Computed values

We ran r²SCAN with HSE06 band edges on a Zr substitutional on Lu (Zr_Lu) in ScLu3O6 (space group R-3) and found that its emission width at 300 K (hole capture at charge 0) is 0.64 eV.

We ran r²SCAN with HSE06 band edges on a Co interstitial (Co_i) in anatase (titania) (remark: further charges may be stable) and found that its emission width at 300 K (hole capture at charge +2) is 0.68 eV.

We ran DFT-HSE06 on a Ti substitutional on Ga (Ti_Ga) in hexagonal gallium(III) nitride (remark: further charges may be stable) and found that its emission width at 300 K (hole capture at charge 0) is 0.58 eV.

We ran r²SCAN with HSE06 band edges on Mg on La's site in Ba4La3F17 (space group P1) (site 1a at 0.34 0.21 0.91) and found that its emission width at 300 K (electron capture at charge 0) is 1.03 eV.

When a S-on-Zn antisite defect (S_Zn) in Be2ZnS3 (space group Fdd2) is calculated with r²SCAN with HSE06 band edges, the emission width at 300 K (hole capture at charge -1) is 0.62 eV.

When a Ca substitutional on Y (Ca_Y) in AlMgYSe4 (space group Imma) is calculated with r²SCAN+rVV10 with HSE06 band edges (remark: further charges may be stable), the emission width at 300 K (electron capture at charge 0) is 0.37 eV.

When a N substitutional on O (N_O) in BaZn2As2O8 (space group P21/c) (site 4e at 0.24 0.08 0.82) is calculated with r²SCAN with HSE06 band edges, the emission width at 300 K (hole capture at charge -1) is 0.66 eV.

We ran r²SCAN+rVV10 with HSE06 band edges on a Cl substitutional on S (Cl_S) in PtP2S6 (space group C2) (site 4c at 0.24 -0.0 0.76) and found that its emission width at 300 K (electron capture at charge +1) is 0.38 eV.

We ran r²SCAN with HSE06 band edges on a vacancy on the Mg sublattice (V_Mg) in MgCa2O3 (space group P-3m1) and found that its emission width at 300 K (electron capture at charge -1) is 0.64 eV.

We ran r²SCAN+rVV10 with HSE06 band edges on an In-on-Sr antisite defect (In_Sr) in In2SrSe4 (space group Fddd) (site 16f at 0.12 0.37 0.12) (remark: further charges may be stable) and found that its emission width at 300 K (hole capture at charge -1) is 0.30 eV.

When an Al substitutional on Si (Al_Si) in Nd4Na5Si4O16F (space group I-4) is calculated with r²SCAN with HSE06 band edges, the emission width at 300 K (electron capture at charge 0) is 0.67 eV.

When F on O's site in YOF (space group Pnma) is calculated with r²SCAN with HSE06 band edges (remark: further charges may be stable), the emission width at 300 K (hole capture at charge 0) is 0.73 eV.